First-principles data

Formula  Case  Functional  Remark  Result
the reaction N2H4* → 2 NH2* on Mo(321) precovered with 10.8 F per nm²  1.11 nm² cell  optB88-vdW//rev-vdW-DF2  not checked against measurements; the layer rearranges into a higher form than its reference, and a lower one may exist  ΔE<sub>rxn</sub> (species adsorbed separately) -1.97 eV
polar orthorhombic (Pca21) HfO2 with Sc on 6.25% of the cation sites and compensating vacancies on 1.56% of the O sites  (001) film at +2% biaxial strain, one quasi-random Hf30Sc2O63 cell, uniform polarization reversal with the polar and spacer layers swapping roles  DFT (LDA)  the same calculation in r2SCAN+rVV10 missed its lab check; real films switch at far lower fields  E<sub>c</sub> (intrinsic, max. path slope, forward) 43.5 MV/cm; intrinsic E<sub>c</sub> from the steepest slope of the path (backward) 34.9 MV/cm
reaction Rh(EtCp)(chd)* → Rh(cyclo[C(CHCH3)CHCHCHCH])(chd)* + H* on Rh(211) precovered with 7.9 O per nm²  1.78 nm² cell, chd: 1,3-cyclohexadiene  harmonic transition-state theory on rev-vdW-DF2  this method missed its lab check on clean surfaces' barriers; the layer rearranges into a higher form than its reference, and a lower one may exist; an adsorbate's ring lies on the surface, and has nearly left its metal; may be too fast, as any rise to the separated fragments isn't counted  log10 k<sub>f</sub>(200 °C) in s⁻¹ 6.3; log10 k<sub>f</sub>(300 °C) in s⁻¹ 7.5; log10 k<sub>f</sub>(400 °C) in s⁻¹ 8.3
amorphous In-Ga-O with In:Ga = 1:2  O atom (bonded to 1 In and 2 Ga at 1.82 to 2.07 Å), defect-free quenched configuration #8  DFT-r2SCAN  such values missed their lab check; a learned potential made the glass  NQCC C_Q for ¹⁷O 5.56 MHz; asymmetry parameter of the nuclear quadrupole interaction 0.23